Mg3Zn2S5 (space group I4/mmm) | DFT-r2SCAN (remark: doubtful) | hole effective mass (harmonic mean over directions) 0.672 m₀
InGaPAs (space group Pmn21) | DFT-PBE (remark: doubtful: the gap is so narrow that the bands may be inverted) | hole effective mass (harmonic mean over directions) 0.057 m₀
Ga2AlBN4 (space group P3m1) | rev-vdW-DF2 | hole effective mass (harmonic mean over directions) 0.834 m₀
BaLaBiCl8 (space group C2), uniaxially strained by +2% along [010] | vdW-DF-C09 | hole effective mass (harmonic mean over directions) 1.672 m₀